Simulation summary

Cd5S3Se2 (R3m) by DFT (PBEsol) -> calculated VBM–CBM gap 0.51 eV
Cr2YRbO6 (P4/mmm, #123), spins alternating (110) planes by DFT (PBE) -> calculated VBM–CBM gap 0.00 eV
trisodium hexafluoroaluminate (Na3AlF6) (Fm-3m, #225) by HSEsol -> calculated VBM–CBM gap 8.30 eV
LiAlI4 (P-4m2) by PBE+D3(BJ) -> calculated VBM–CBM gap 0.17 eV
nitratine (sodium nitrate) (R-3c, #167), -0.75% biaxial strain in the (0001) plane by RPBE -> calculated VBM–CBM gap 3.07 eV
Sr2In2O5 (Ima2), on the lattice of Ba2In2O5 by DFT (PBEsol) -> calculated VBM–CBM gap 0.83 eV
Al3PAs2 (P3m1, #156), +1.5% biaxial strain in the (0001) plane by HSE06@PBE -> calculated VBM–CBM gap 2.06 eV
CdPbS2 (P3m1, #156), at 4 GPa by PBE0@PBE -> calculated VBM–CBM gap 2.19 eV
Ru4SiGe3 (R3, #146) by HSE06 hybrid DFT -> calculated VBM–CBM gap 0.61 eV
NbPbCaKO6 (F-43m, #216) by r2SCAN meta-GGA -> calculated VBM–CBM gap 2.13 eV
Ag2Ni3Sn2 (Cm), -4.5% biaxial strain in the (010) plane, other dimensions held by DFT (PBEsol) -> calculated VBM–CBM gap 0.00 eV
PtSnS4 (P2/m, #10), +1% biaxial strain in the (100) plane by PBE0@PBE -> calculated VBM–CBM gap 1.79 eV
CdSrS2O8 (Amm2, #38), on the lattice of CaCdS2O8 by PBE0@PBE -> calculated VBM–CBM gap 6.29 eV
Co2Rh (C2/m, #12), -2% uniaxial strain along [010] by DFT-LDA -> calculated VBM–CBM gap 0.00 eV
Na3Cl2I (P-3m1, #164), +2.4% biaxial strain in the (0001) plane, other dimensions held by HSE06@PBE -> calculated VBM–CBM gap 3.88 eV
InSbTe3 (Cm, #8) by PBE0 -> calculated VBM–CBM gap 1.30 eV
4H-silicon carbide (P6_3mc, #186), +1% uniaxial strain along [11-20] by DFT (PBEsol) -> calculated VBM–CBM gap 2.03 eV [experiment: unstrained SiC (4H, P63mc): band gap 3.3 eV (approximate)]
GaIn3N4 (Pm, #6), +1.2% shear strain between [010] and [100] by r2SCAN meta-GGA -> calculated VBM–CBM gap 0.34 eV
cubic perovskite BaRuO3 (Pm-3m), at 4 GPa by DFT-LDA -> calculated VBM–CBM gap 0.00 eV
zinc blende ZnS (F-43m, #216), +1.5% shear strain between [001] and [110] by HSE06 hybrid DFT -> calculated VBM–CBM gap 3.42 eV [experiment: unstrained ZnS (sphalerite, F-43m): band gap 3.6 eV]
CrLiKCl6 (F-43m, #216) by DFT (PBEsol) -> calculated VBM–CBM gap 0.00 eV
AlIn3P2N2 (Amm2, #38) by HSE06 hybrid DFT (remark: doubtful: the step to a band edge, which was taken from another method's bands, may not hold here) -> calculated VBM–CBM gap 0.00 eV
TiSnSi2O8 (P-4m2), on the lattice of SnSi2GeO8 by HSE03 -> calculated VBM–CBM gap 5.40 eV
Pb2CdI6 (P3m1) by r2SCAN meta-GGA -> calculated VBM–CBM gap 2.29 eV
Zn2RuRh (Fm-3m, #225) by r2SCAN meta-GGA -> calculated VBM–CBM gap 0.00 eV
Ga4TeSe2S (P3m1, #156), +1% uniaxial strain along [11-20] by PBE+D4 -> calculated VBM–CBM gap 0.29 eV
Nb2SrBaO6 (Fm-3m, #225), +1% biaxial strain in the (001) plane by r2SCAN meta-GGA -> calculated VBM–CBM gap 0.00 eV
Na2LaYO4 (C2/m), -1% uniaxial strain along [100] by DFT (PBE) -> calculated VBM–CBM gap 3.85 eV
SnPdAg2 (Pm, #6), -1.5% biaxial strain in the (100) plane, other dimensions held by DFT (PBEsol) -> calculated VBM–CBM gap 0.00 eV
IrSbSe (Pca21), on the lattice of IrSbS by DFT (PBEsol) -> calculated VBM–CBM gap 0.65 eV
Mg4H7F (Amm2), -1.5% uniaxial strain along [010] by GW (G0W0@PBE) -> calculated VBM–CBM gap 6.16 eV
Mo2W2Se3Te5 (P3m1, #156) by HSE06@PBE (remark: doubtful: the step to a band edge, which was taken from another method's bands, may not hold here) -> calculated VBM–CBM gap 0.81 eV